1. La₇BiS₅ in #63: r2SCAN+rVV10 nearest neighbours (La–S) 2.86 Å, nearest neighbours (La–Bi) 3.26 Å
2. Ti₅CuSb₃ in #193: DFT-r2SCAN permittivity at 633 nm (ε1) -1.2, permittivity at 633 nm (ε2) 17
3. Tl₂PbSnCl₆ in #14: r2SCAN+rVV10 nearest neighbours (Sn–Cl) 2.81 Å, nearest neighbours (Pb–Cl) 2.86 Å, nearest neighbours (Tl–Cl) 3.10 Å
4. YCu₃Co₄O₁₂ in #204: r2SCAN+U electrons per atom (filled shells, Y 4d) 1.1, band centre from the valence band top (filled shells, Y 4d) -3.46 eV, electrons per atom (filled shells, Cu 3d) 9.1, band centre from the valence band top (filled shells, Cu 3d) -4.04 eV, electrons per atom (filled shells, Co 3d) 7.1, band centre from the valence band top (filled shells, Co 3d) -2.58 eV
5. Ba₃MnThS₆ in #167: r2SCAN+rVV10 hole mass (in the ab plane) 2.8 m_e, hole mass (along c) 2.9 m_e
6. YZrAg₆ in #25: DFT-r2SCAN states at the Fermi level 0.53 per eV per atom
7. EuHf(BO₃)₂ in #148: DFT-r2SCAN electrons per atom (filled shells, B 2p) 1.0, band centre from the valence band top (filled shells, B 2p) -8.83 eV, electrons per atom (filled shells, O 2p) 4.9, band centre from the valence band top (filled shells, O 2p) -7.11 eV
8. HfRuB4 in Cmmm: DFT-r2SCAN unscreened plasma energy of free electrons 4.28 eV, least unscreened plasma energy over polarisations 3.79 eV, lowest plasmon 23.14 eV, sunlight absorbed by an opaque piece 46 %, daylight through a 10 nm film 24 %, width of hyperbolic range 0.00 eV